DFT results

formula  space group  system  theory  calculated energy gap [eV]  experimental value
tetragonal BiInSe2  P4/mmm  -  HSE06  0.0  -
cotunnite-type cadmium fluoride  -  under biaxial strain of +3% in the (010) plane  DD-r2SCANH  6.8  unstrained CdF2 (Fm-3m): band gap = 8.0 eV (approximate value)
Ba2MgS2Br2  I4/mmm  +1.2% biaxial strain in the (001) plane  MS-PBEl  3.1  -
triclinic C10H18Br2N4S2Sn  P-1  P = 3 GPa  rVV10  3.2  -